* NbZrInAl (P4mm): PBEsol+DMFT largest paramagnetic-state d-shell local moment at long times 0.110 μ_B, largest instantaneous d-electron local moment 1.726 μ_B, quasiparticle mass enhancement 1.047
* CoRh3Bi4P4 (P1): PBEsol atomic volume 18.9 Å^3/atom